| compound | case | functional | distance between the nickel solute and its closest copper neighbor [Å] | Bader charge of the nickel solute [e] | Voronoi volume V_V of solute Ni [Å³] |
|---|---|---|---|---|---|
| Ni at the Σ13 (320)[001] symmetric tilt grain boundary in fcc Cu | most stable site, solute coverage of 1 atom per 0.69 nm² | DFT-r2SCAN | 2.35 | -0.09 | 11.1 |